{"compound": "amorphous SiO2 with 4.1 OH per nm²", "system": "reaction [C2H3O2]* + Ru(tmm)(CO)3 → [C2H3O2]Ru(tmm)(CO)2* + CO (Ru(tmm)(CO)3 = tricarbonyl(trimethylenemethane)ruthenium) at a full inhibitor layer of acetic acid (bound by AcOH + OH* → C2H3O2* + H2O; 3.4 per nm²), less one molecule per cell,, 1.45 nm² cell, gas at 10 Pa", "method": "transition-state theory on HSE06-D3(BJ)//r²SCAN+rVV10", "remark": "not checked against measurements; an unconfirmed saddle; one patch of a glass that a learned potential made; the slab has a lower form; with estimated vibrations", "log10 k_fwd (k_fwd in s⁻¹, adsorbed reactant) at 250 °C": -6.2}
{"compound": "Mo (110), bare", "system": "reaction [C4H10N]* + MoO2Cl2 → Cl* + [C4H10N]MoO2Cl* at a full inhibitor layer of butylamine (bound by BuNH2 → C4H10N* + ½ H2; 5.9 per nm²), 1.54 nm² slab cell, gas phase at 10 Pa", "method": "transition-state theory on optB88-vdW//r²SCAN+rVV10", "remark": "not checked against measurements; from a constrained structure, not a true saddle; the adsorbed precursor is ionized, so this holds only at about one per cell; the top may be a constrained point on the way into the layer; with estimated vibrations", "log10 k_fwd (k_fwd in s⁻¹, adsorbed reactant) at 400 °C": -8.4}
{"compound": "OH-terminated amorphous TiO2 (4.1 OH nm⁻²)", "system": "reaction SiMe3(NMe2) → SiMe3* + NMe2* (SiMe3(NMe2) = (dimethylamino)trimethylsilane), 1.46 nm² slab cell, gas phase at 10 Pa", "method": "transition-state theory on optB88-vdW//r²SCAN+rVV10", "remark": "r2SCAN+rVV10 missed its lab check on sticking probabilities; one patch of a glass that a learned potential made; with estimated vibrations", "log10 k_fwd (k_fwd in s⁻¹, adsorbed reactant) at 250 °C": 3.2}
{"compound": "amorphous-like RuO2 layer on Ru(0001) with 3.8 surface OH per nm² (modelling Ru's native oxide)", "system": "reaction [C2H3O2]* + HfCl4 → Cl* + [C2H3O2]HfCl3* at a full inhibitor layer of acetic acid (bound by AcOH + OH* → C2H3O2* + H2O; 3.8 per nm²), less one molecule per cell,, 1.57 nm² slab cell, gas phase at 10 Pa", "method": "transition-state theory on optB88-vdW//r²SCAN+rVV10", "remark": "not checked against measurements; its electronic state is in doubt; one patch of a glass that a learned potential made; the reference layer relaxed to a lower form; with estimated vibrations", "log10 k_fwd (k_fwd in s⁻¹, adsorbed reactant) at 250 °C": 7.4}